Simulation summary

According to HSE, InGa2AlAs4 (Pmm2) (+0.8% biaxial strain in the (001) plane) (remark: without LO-TO splitting) has a highest phonon wavenumber at q = 0 (without LO–TO splitting) of 370 cm-1.
At the MACE-MPA-0 (machine-learned potential) level, VWCN (Pm) (remark: without LO-TO splitting) shows a highest phonon wavenumber at q = 0 (without LO–TO splitting) of 566 cm-1.
At the EAM (force field) level, Pt3Au2 (R-3m) (under +1.5% shear between [11-20] and [0001]) (remark: without LO-TO splitting) shows a highest phonon wavenumber at q = 0 (without LO–TO splitting) of 152 cm-1.
According to GGA-PBEsol, Sr2RuZnO6 (I4/m) (remark: without LO-TO splitting) has a highest phonon wavenumber at q = 0 (without LO–TO splitting) of 738 cm-1.